formula, case, functional, ¹⁷O principal hyperfine coupling constant (smallest in magnitude) [MHz], ¹⁷O HFC principal value Aii (second largest in magnitude) [MHz], principal component of A(¹⁷O) with the largest absolute value [MHz], A_iso^core(¹⁷O) [MHz]
monoclinic hafnia, "Zr-Lu pair (Zr_Hf–Lu_Hf), charge +1, spin 1, about C1 symmetry, nucleus: O with 2 Hf at 2.04 to 2.09 Å and 1 Lu at 2.13 Å, 2.84 Å from the atom with the most spin", HSE06, -0.05, -4.52, -9.51, 3.72